Calculated properties

HfS2 (space group I41/amd, no. 141) | DFT (r2SCAN) | electronic dielectric constant: 8.52; vs measured: HfS2 (CdI2 type, P-3m1): electronic permittivity 5.3 (in the basal plane, 298 K, infrared reflectance)
K3ScV2O8 (space group P-3m1) | DFT (r2SCAN) | electronic dielectric constant: 3.36 | lowest zone-center optical phonon frequency: 50 cm-1 | maximum zone-center phonon frequency with LO-TO splitting: 1011 cm-1
Ca2HoTaO6 (space group P21/c, no. 14) | DFT (r2SCAN) | electronic dielectric constant: 4.08 | lowest zone-center optical phonon frequency: 76 cm-1 | maximum zone-center phonon frequency with LO-TO splitting: 795 cm-1 | average polar-mode frequency ⟨ω⟩: 124 cm-1
ZrTiO4 (space group Cmm2) | DFT (r2SCAN) | electronic dielectric constant: 5.30 | lowest zone-center optical phonon frequency: 125 cm-1 | maximum zone-center phonon frequency with LO-TO splitting: 831 cm-1